Al2O3 (alumina) [P21/c, no. 14], (001) face, 5.0 Å film by HSE06 hybrid DFT → mean nearest-neighbor separation 1.761 Å, slab thickness d between the centres of the outermost atoms 4.597 Å, shortest nearest-neighbor distance 1.681 Å
Zr4Ta2C5 [C2/m], (010) surface, 9.7 Å film by r2SCAN meta-GGA → mean nearest-neighbor separation 2.187 Å, slab thickness d between the centres of the outermost atoms 8.084 Å, shortest nearest-neighbor distance 2.113 Å
Ni2LaMgP2 (11-20) [P-3m1, no. 164], 4.0 Å film by r2SCAN meta-GGA → mean nearest-neighbor separation 2.387 Å, slab thickness d between the centres of the outermost atoms 2.998 Å, shortest nearest-neighbor distance 2.228 Å
AgTi2 (101) [I4/mmm, no. 139], 8.4 Å film by r2SCAN meta-GGA → mean nearest-neighbor separation 2.749 Å, slab thickness d between the centres of the outermost atoms 7.171 Å, shortest nearest-neighbor distance 2.648 Å
SnBaS3 (010) [Pnma, no. 62], 7.9 Å film by HSE06 hybrid DFT → mean nearest-neighbor separation 2.530 Å, slab thickness d between the centres of the outermost atoms 7.105 Å, shortest nearest-neighbor distance 2.329 Å
AlAg2La8 (110) [C2/m, no. 12], 14.8 Å film by r2SCAN meta-GGA → mean nearest-neighbor separation 3.098 Å, slab thickness d between the centres of the outermost atoms 14.41 Å, shortest nearest-neighbor distance 2.997 Å
Ca2PbBr6 [C2/m], sheet, 1 layer by HSE06+D3 → mean nearest-neighbor separation 2.929 Å, distance between the outermost atomic planes 3.266 Å, lattice parameter a 4.310 Å, cell parameter along the b axis 22.57 Å
CrAs2 [C2/m], (100) surface, 11.5 Å film by DFT (PBEsol) (remark: doubtful) → mean nearest-neighbor separation 2.450 Å, slab thickness d between the centres of the outermost atoms 9.950 Å, shortest nearest-neighbor distance 2.392 Å
ScPd4Ga2Al [R-3m], (10-10) surface, 5.1 Å film by r2SCAN meta-GGA → mean nearest-neighbor separation 2.545 Å, slab thickness d between the centres of the outermost atoms 4.051 Å, shortest nearest-neighbor distance 2.471 Å
MoV10 (100) [C2/m, no. 12], 5.3 Å film by r2SCAN meta-GGA → mean nearest-neighbor separation 2.403 Å, slab thickness d between the centres of the outermost atoms 4.527 Å, shortest nearest-neighbor distance 2.313 Å
CaRhSi [P4/nmm], (100) surface, 10.2 Å film by DFT (PBEsol) → mean nearest-neighbor separation 2.534 Å, slab thickness d between the centres of the outermost atoms 8.836 Å, shortest nearest-neighbor distance 2.318 Å
WAlLaO6 (11-20) [P312, no. 149], 5.1 Å film by HSE06 hybrid DFT → mean nearest-neighbor separation 1.844 Å, slab thickness d between the centres of the outermost atoms 6.370 Å, shortest nearest-neighbor distance 1.692 Å